| crystal | functional | remark | log10 of the high-pressure-limit unimolecular rate constant k∞ in s⁻¹ at 200 °C | log10 of the high-pressure-limit unimolecular rate constant k∞ in s⁻¹ at 300 °C | log10 of the high-pressure-limit unimolecular rate constant k∞ in s⁻¹ at 400 °C |
|---|---|---|---|---|---|
| gas-phase reaction AsH2Me → AsH + CH4 | transition-state theory on r2SCAN-D4//PBE0-D3(BJ) | not checked against measurements; the products need a change of spin | -9.0 | -5.1 | -2.3 |
| gas-phase reaction Ti(NiPr2)4 → TiH(NiPr2)3 + iPrN=CMe2 | transition-state theory on ωB97M-V//PBE0-D3(BJ) | not checked against measurements | -8.0 | -4.2 | -1.5 |